Computed values

With PBE0-D3(BJ) on r2SCAN+rVV10 geometries, we obtain for one N2 molecule in bond-switching model of amorphous SiO2 at normal density (diffusion bottleneck of a single cell, in an Si7O7 ring, centered 2.38 Å from the closest atom of the guest-free glass, closest contact d(N–O) = 2.53 Å) (remark: the same calculation in r2SCAN+rVV10 missed its lab check on average over such films; the glass is a bond-switching model) an E_TS − E_gas for permeation (TS: highest point of the easiest path through the glass, gas: free-gas reference state) of 0.82 eV and an activation energy for diffusion, from the most stable site to the top of the easiest path through the glass of 1.04 eV.
With PBE0-D3(BJ) on r2SCAN+rVV10 geometries, we obtain for one N2 molecule in Si36N22C28H54 model of a-SiCN:H at 39 at% H (remark: not checked against measurements; the glass is a bond-switching model; in some cells the top is approximate, as no saddle converged, or a lower path may be missing) a median permeation barrier over 5 cells (highest point on the lowest-barrier path through the glass, relative to the free gas) of 0.46 eV and a diffusion energy barrier ΔE_diff (top of the easiest pathway through the glass, with the lowest-energy site as zero), median value for 5 cells of 0.60 eV.
With r2SCAN on r2SCAN+rVV10 geometries, we obtain for one He atom in organosilicate glass (SiCOH) with 25% of its bridges as Si-CH2-Si (Si32C16O48H32 model) (diffusion bottleneck of a single cell, in an Si7O7 ring, centered 2.46 Å from the closest atom of the guest-free glass, closest contact d(He–O) = 2.52 Å) (remark: not checked against measurements; the glass is a bond-switching model) an E_TS − E_gas for permeation (TS: highest point of the easiest path through the glass, gas: free-gas reference state) of 0.12 eV and an activation energy for diffusion, from the most stable site to the top of the easiest path through the glass of 0.12 eV.
With r2SCAN on r2SCAN+rVV10 geometries, we obtain for one Ar atom in glassy HfO2 (diffusion bottleneck of a single cell, in an Hf5O5 ring, centered 1.59 Å from the closest atom of the guest-free glass, closest contact d(Ar–O) = 2.48 Å) (remark: not checked against measurements; a learned potential made the glass; bonds of the glass change; a lower path may be missing) an E_TS − E_gas for permeation (TS: highest point of the easiest path through the glass, gas: free-gas reference state) of 5.70 eV and an activation energy for diffusion, from the most stable site to the top of the easiest path through the glass of 3.22 eV.
With PBE0-D3(BJ) on r2SCAN+rVV10 geometries, we obtain for one Ar atom in a-SiBCN containing 8 at.% H (Si28B24N54C8H10 cell) (at the bottleneck of one simulation cell, in a ring of 8 Si, 3 B and 11 N atoms, centered 1.98 Å from the nearest atom of the unperturbed glass, shortest contact Ar–H 2.27 Å) (remark: not checked against measurements; the glass is a bond-switching model) an E_TS − E_gas for permeation (TS: highest point of the easiest path through the glass, gas: free-gas reference state) of 1.45 eV.
With rev-vdW-DF2 on r2SCAN+rVV10 geometries, we obtain for one CH4 molecule in amorphous SiC:H with a hydrogen content of 42 at.% (simulation cell Si40C44H60) (at the limiting aperture of a single model cell, centered 1.55 Å from the closest atom of the undeformed glass, with a nearest contact of 1.59 Å from diffusant H to network H) (remark: not checked against measurements; the glass is a bond-switching model) an E_TS − E_gas for permeation (TS: highest point of the easiest path through the glass, gas: free-gas reference state) of 1.73 eV and an activation energy for diffusion, from the most stable site to the top of the easiest path through the glass of 1.58 eV.
With PBE0-D3(BJ) on r2SCAN+rVV10 geometries, we obtain for one HCl molecule in BPSG with an atomic ratio B:P:Si = 3:2:14 (modeled as Si28B6P4O75) (migration bottleneck in a single cell, within a ring of 5 Si, 1 B, 1 P and 7 O, nearest atom of the unperturbed glass 2.22 Å from the center, H–O the shortest contact at 2.19 Å) (remark: not checked against measurements; the glass is a bond-switching model; for the intact gas, which may also react with the glass) an E_TS − E_gas for permeation (TS: highest point of the easiest path through the glass, gas: free-gas reference state) of 1.02 eV and an activation energy for diffusion, from the most stable site to the top of the easiest path through the glass of 1.53 eV.
Calculations on one CO molecule in hydrogenated amorphous carbon (a-C:H) with 36% H (modelled as C96H54) (at one cell's bottleneck, centred 1.78 Å from the nearest atom of the undisturbed glass, closest contact C to H 1.85 Å) with rev-vdW-DF2 on r2SCAN+rVV10 geometries (remark: not checked against measurements; the glass is a bond-switching model; for the intact gas, which may also react with the glass; a lower path may be missing) yield an E_TS − E_gas for permeation (TS: highest point of the easiest path through the glass, gas: free-gas reference state) of 1.17 eV and an activation energy for diffusion, from the most stable site to the top of the easiest path through the glass of 1.52 eV.
With rev-vdW-DF2 on r2SCAN+rVV10 geometries, we obtain for one HF molecule in Si44N62H26 supercell representing amorphous SiN:H with 20 at% H (diffusion bottleneck of a single cell, in an Si8N8 ring, centered 1.42 Å from the closest atom of the guest-free glass, closest contact d(H–N) = 1.31 Å) (remark: not checked against measurements; the glass is a bond-switching model; for the intact gas, which may also react with the glass; one of the path's saddles is unconfirmed, so the barrier may be too low) an E_TS − E_gas for permeation (TS: highest point of the easiest path through the glass, gas: free-gas reference state) of 0.33 eV and an activation energy for diffusion, from the most stable site to the top of the easiest path through the glass of 1.04 eV.
Calculations on one CO molecule in amorphous Si4O5N2 (at one cell's bottleneck, in a ring of 8 Si, 3 N and 5 O atoms, centred 1.92 Å from the nearest atom of the undisturbed glass, closest contact C to O 2.34 Å) with r2SCAN on r2SCAN+rVV10 geometries (remark: not checked against measurements; a learned potential made the glass; for the intact gas, which may also react with the glass) yield an E_TS − E_gas for permeation (TS: highest point of the easiest path through the glass, gas: free-gas reference state) of 1.27 eV and an activation energy for diffusion, from the most stable site to the top of the easiest path through the glass of 1.14 eV.
Calculations on one He atom in non-crystalline silicon oxycarbide containing 9 atom % C but no H (simulation cell Si42C10O64) (diffusion bottleneck of a single cell, in an Si9O9 ring, centered 2.43 Å from the closest atom of the guest-free glass, closest contact d(He–O) = 2.46 Å) with PBE0-D3(BJ) on r2SCAN+rVV10 geometries (remark: not checked against measurements; the glass is a bond-switching model) yield an E_TS − E_gas for permeation (TS: highest point of the easiest path through the glass, gas: free-gas reference state) of 0.04 eV and an activation energy for diffusion, from the most stable site to the top of the easiest path through the glass of 0.09 eV.
Calculations on one Kr atom in glassy Al2O3 (diffusion bottleneck of a single cell, in an Al5O5 ring, centered 1.56 Å from the closest atom of the guest-free glass, closest contact d(Kr–O) = 2.46 Å) with rev-vdW-DF2 on r2SCAN+rVV10 geometries (remark: not checked against measurements; a learned potential made the glass; bonds of the glass change; one of the path's saddles is unconfirmed, so the barrier may be too low; a lower path may be missing; the top is approximate, as no saddle converged) yield an E_TS − E_gas for permeation (TS: highest point of the easiest path through the glass, gas: free-gas reference state) of 6.29 eV and an activation energy for diffusion, from the most stable site to the top of the easiest path through the glass of 4.85 eV.
Calculations on one Xe atom in OSG network (SiCOH) of composition Si27C18O45H54 with 1.5 silicon atoms per CH3 group (bottleneck of one cell, d(center–nearest atom) = 1.54 Å in the unperturbed host, guest–host d_min = 2.90 Å for Xe···H) with rev-vdW-DF2 on r2SCAN+rVV10 geometries (remark: not checked against measurements; the glass is a bond-switching model) yield an E_TS − E_gas for permeation (TS: highest point of the easiest path through the glass, gas: free-gas reference state) of 0.92 eV and an activation energy for diffusion, from the most stable site to the top of the easiest path through the glass of 0.91 eV.
With r2SCAN on r2SCAN+rVV10 geometries, we obtain for one CO molecule in H12Si108 model of a-Si:H with 10% H (remark: not checked against measurements; a learned potential made the glass; for the intact gas, which may also react with the glass; may be too low, as a cell with no path isn't counted; in some cells the gas is partly an ion, which semilocal DFT favours) a median permeation barrier over 2 cells (highest point on the lowest-barrier path through the glass, relative to the free gas) of 2.11 eV and a diffusion energy barrier ΔE_diff (top of the easiest pathway through the glass, with the lowest-energy site as zero), median value for 2 cells of 1.71 eV.
Calculations on one Ne atom in fluorosilicate glass (SiOF) with 7% F (modelled as Si36F8O68) with r2SCAN+rVV10 (remark: not checked against measurements; the glass is a bond-switching model; in some cells the top is approximate, as no saddle converged) yield a median permeation barrier over 5 cells (highest point on the lowest-barrier path through the glass, relative to the free gas) of 0.16 eV, a zero-point-corrected permeation barrier (maximum along the most favorable pathway through the glass, referenced to the isolated gas-phase species, median of 5 simulation cells) of 0.18 eV, a diffusion energy barrier ΔE_diff (top of the easiest pathway through the glass, with the lowest-energy site as zero), median value for 5 cells of 0.31 eV and an E_diff incl. ZPE (top of easiest path through the glass vs. lowest site, median of 5 cells) of 0.32 eV.
With r2SCAN on r2SCAN+rVV10 geometries, we obtain for one CO2 molecule in organosilicate glass (SiCOH) with CH3/Si = 1/3 (Si30C10O55H30 model) (in the ring of 11 Si and 11 O atoms forming one cell's bottleneck, centred 2.1 Å from the nearest atom of the undisturbed network, closest approach 2.34 Å (O to H)) (remark: not checked against measurements; the glass is a bond-switching model) an E_TS − E_gas for permeation (TS: highest point of the easiest path through the glass, gas: free-gas reference state) of 0.59 eV and an activation energy for diffusion, from the most stable site to the top of the easiest path through the glass of 0.79 eV.